DFT results

| compound | case | method | remark | change in vacuum level on surface modification, aligned to the potential in the slab interior [eV] |
|---|---|---|---|---|
| H-passivated Si(111) (one H per top Si atom) in which 0.9 H/nm² have been swapped for Br | surface unit cell of 1.15 nm² | rev-vdW-DF2//r2SCAN+rVV10 | r2SCAN+rVV10 missed its lab check on level shifts | 0.19 |
| hydroxylated wurtzite ZnO(0001) bearing 5.6 μ-OH per nm², after F replaced 0.9 OH per nm² | surface unit cell of 1.08 nm² | r2SCAN+rVV10 | the polar slab has an unscreened field | 0.45 |
| 4H-SiC(0001), with one H on each top Si atom, after adsorbing 1.0 O per nm² | 0.98 nm² cell | RPBE//r2SCAN+rVV10 | on the hexagonally stacked one of this polytype's two terraces; r2SCAN+rVV10 missed its lab check on level shifts | -0.10 |
| hydroxylated monoclinic HfO2(001) with 7.6 μ-OH per nm², after adsorbing 7.6 HCl/nm² | surface unit cell of 1.05 nm² | r2SCAN+rVV10 | - | 1.32 |
| restructured a-InGaZnO4 with OH groups after adsorption of 0.9 HCl molecules per nm² | surface unit cell of 1.16 nm² | rev-vdW-DF2//r2SCAN+rVV10 | a rebuilt layer, which a real surface needn't reach; one patch of a glass that a learned potential made | 0.44 |
| (-111) surface of monoclinic ZrO2, bare at first, after ligand exchange of 3.0 O per nm² at a ratio of 2 Cl per O | surface unit cell of 1.33 nm² | rev-vdW-DF2//r2SCAN+rVV10 | - | 1.15 |
| pristine AlN(10-10) after adsorption of 4.3 HBr/nm² | surface unit cell of 0.93 nm² | rev-vdW-DF2//r2SCAN+rVV10 | - | 1.40 |
| originally pristine β-phase Si3N4(10-10) surface that has adsorbed 2.3 HCl per square nanometer | surface unit cell of 1.32 nm² | r2SCAN+rVV10 | a rebuilt layer, which a real surface needn't reach | -0.42 |
| initially clean GaAs(110) after adsorption of 5.9 Cl atoms per nm² | surface unit cell of 1.35 nm² | HSE06//r2SCAN+rVV10 | a rebuilt layer, which a real surface needn't reach; r2SCAN+rVV10 missed its lab check on level shifts | 1.42 |
| initially clean diamond(100)-(2×1) with symmetric dimers after adsorption of 4.0 H atoms per nm² | surface unit cell of 1.01 nm² | rev-vdW-DF2//r2SCAN+rVV10 | r2SCAN+rVV10 missed its lab check on level shifts; r2SCAN+rVV10's magnetism here may be an artefact | -0.77 |
| HF-adsorbed α-cristobalite SiO2(101) (1.2 molecules/nm² on a surface already bearing 4.9 F/nm²) | surface unit cell of 1.63 nm² | HSE06//r2SCAN+rVV10 | a rebuilt layer, which a real surface needn't reach | -0.22 |
| MgO(111) (hydroxylated, initial bridging OH: 13.1 nm⁻², OH replaced by Cl: 3.3 nm⁻²) | surface unit cell of 0.92 nm² | RPBE//r2SCAN+rVV10 | - | 2.19 |
| H-passivated Ge(111) (one H per top Ge atom) in which 7.2 H/nm² have been swapped for I | surface unit cell of 1.25 nm² | r2SCAN+rVV10 | this method missed its lab check on level shifts | 0.76 |
| GaN(0001), with OH on three in four of the top Ga atoms and H2O on the rest, after replacing 1.0 OH per nm² by F | 1.05 nm² cell | r2SCAN+rVV10 | the polar slab has an unscreened field; the starting surface has a lower form | 0.16 |
| reconstructed hydroxylated hexagonal La2O3(0001) (OH-terminated) with 7.5 OH/nm² replaced by Cl | surface unit cell of 1.20 nm² | rev-vdW-DF2//r2SCAN+rVV10 | a rebuilt layer, which a real surface needn't reach | 2.99 |
| MoS2 monolayer with Cl on 11.5 S sites per nm² | surface unit cell of 1.40 nm² | RPBE//r2SCAN+rVV10 | - | -1.17 |
| OH-terminated a-Al2O3 (rearranged) after substitution of F for 0.9 OH per nm² | surface unit cell of 1.11 nm² | r2SCAN+rVV10 | one patch of a glass that a learned potential made | 0.18 |
| initially bare Si0.5Ge0.5(100), with buckled dimers (p(2×2)), after adsorbing 3.3 HCl per nm² | 1.23 nm² cell | HSE06//r2SCAN+rVV10 | one random arrangement of the alloy; r2SCAN+rVV10 missed its lab check on level shifts | 0.43 |
| rearranged form of fluorinated β-Ga2O3(010), with terminal F and bridging F, after replacing 2.9 O per nm² by 2 F each | surface unit cell of 1.37 nm² | HSE06//r2SCAN+rVV10 | a rebuilt layer, which a real surface needn't reach | -0.06 |
| initially bare bixbyite In2O3(111), after replacing 5.1 O per nm² by S | surface unit cell of 1.78 nm² | r2SCAN+rVV10 | - | 0.81 |
| initially bare anatase TiO2(101), after replacing 7.8 O per nm² by S | surface unit cell of 1.16 nm² | HSE06//r2SCAN+rVV10 | - | 0.90 |
| initially bare InP(110), after adsorbing 0.7 HBr per nm² | 1.47 nm² cell | rev-vdW-DF2//r2SCAN+rVV10 | r2SCAN+rVV10 missed its lab check on level shifts | 0.28 |